Compound; Symmetry; Case; Method; Result
TaSeS; Pnma, No. 62; -; r2SCAN+rVV10; "site magnetic moment (max.) 0.33 Bohr magnetons; μ0M 0.00 T; energy gain of the FM state over the most stable alternative spin configuration -26 meV per magnetic atom"
LiCd2InS4; P2/m, No. 10; -; G0W0@r2SCAN; calculated Eg^G₀W₀ 2.48 eV
ZrMoO5; C2/c, No. 15; -; r2SCAN; average volume per atom 16.5 A^3/atom
LiGaSe2 (LGSe); Pmc21, No. 26; (010) face; r2SCAN+rVV10; ionization potential 5.50 eV
NaTh2S3; R-3m, No. 166; (0001) face; r2SCAN; work function φ 1.29 eV
Cs3BiO4; Pnma, No. 62; -; r2SCAN+rVV10; average volume per atom 25.9 A^3/atom
BiScO3 (bismuth scandate); Pnma, No. 62; -; r2SCAN; incompressibility 92 GPa
CoTa2F12·2H2O; P1, No. 1; -; r2SCAN+rVV10; formation enthalpy -2.63 eV/atom